PBEsol run on V2TaNbO8 [Cmm2], no spin finished: density of electronic states g(E) within roughly 0.4 eV on either side of the Fermi level = 0.629 states/eV per atom, energy relative to the ferromagnetically initialized configuration = 293.1 meV per V atom
LDA run on CHN5Te3 [Cc] finished: density of electronic states g(E) within roughly 0.4 eV on either side of the Fermi level = 0.222 states/eV per atom
PBEsol run on Y2Co4SiGe [Amm2], ↑↓↑↓ spin stacking of (010) planes finished: density of electronic states g(E) within roughly 0.4 eV on either side of the Fermi level = 0.741 states/eV per atom, largest local magnetic moment (spin contribution) = 0.286 μB, energy relative to the ferromagnetically initialized state = -1.66 meV per Co atom
PBEsol run on FeNi4PdSb [P4/mmm] finished: density of electronic states g(E) within roughly 0.4 eV on either side of the Fermi level = 0.657 states/eV per atom, largest local magnetic moment (spin contribution) = 3.025 μB
revTPSS run on TaW3S7Te [P3m1] finished: density of electronic states g(E) within roughly 0.4 eV on either side of the Fermi level = 0.209 states/eV per atom
LDA run on V8Ga4BC3 [R3m], +1.6% isotropic strain within the (0001) plane finished: density of electronic states g(E) within roughly 0.4 eV on either side of the Fermi level = 0.565 states/eV per atom
PBEsol run on Ta8NiC4S8 [R-3m], +0.5% biaxial strain in the (0001) plane finished: density of electronic states g(E) within roughly 0.4 eV on either side of the Fermi level = 0.338 states/eV per atom, spin polarization ratio near the Fermi energy = -7.45 %, largest local magnetic moment (spin contribution) = 0.506 μB, strain energy Es = 0.752 meV atom⁻¹, mean in-plane stress σ∥ (positive = tensile) = 1.572 GPa
PBEsol run on MnFeCu2Te4 [P-42m] finished: density of electronic states g(E) within roughly 0.4 eV on either side of the Fermi level = 0.601 states/eV per atom, largest local magnetic moment (spin contribution) = 3.203 μB
optB88-vdW run on anticotunnite Mg2Ge finished: density of electronic states g(E) within roughly 0.4 eV on either side of the Fermi level = 0.205 states/eV per atom
rev-vdW-DF2 run on VMn3Te8 [R-3m] finished: density of electronic states g(E) within roughly 0.4 eV on either side of the Fermi level = 0.632 states/eV per atom, spin polarization ratio near the Fermi energy = 11.69 %, largest local magnetic moment (spin contribution) = 2.986 μB
PBEsol run on Pt7Ni2 [P-31m], spins alternating (0001) planes finished: density of electronic states g(E) within roughly 0.4 eV on either side of the Fermi level = 1.543 states/eV per atom, largest local magnetic moment (spin contribution) = 0.723 μB, total energy relative to the FM-initialised calculation = 24.17 meV per Ni atom
MS-B86bl run on Pb4Si3 [R3m], using the Sn4Si3 cell parameters finished: density of electronic states g(E) within roughly 0.4 eV on either side of the Fermi level = 0.217 states/eV per atom
HSE06+D3(BJ) run on ZrTeSe [P-3m1] finished: density of electronic states g(E) within roughly 0.4 eV on either side of the Fermi level = 0.181 states/eV per atom
HSE06 run on Zr3As4 [I-43d], -2.4% [001] uniaxial strain finished: density of electronic states g(E) within roughly 0.4 eV on either side of the Fermi level = 0.143 states/eV per atom
r2SCAN+SOC run on La2Cu2O5 [Pbam], -2.4% isotropic strain within the (001) plane finished: density of electronic states g(E) within roughly 0.4 eV on either side of the Fermi level = 0.235 states/eV per atom
r2SCAN run on Zr5CrN6 [C2/m], using the Ti5CrN6 cell parameters finished: density of electronic states g(E) within roughly 0.4 eV on either side of the Fermi level = 0.424 states/eV per atom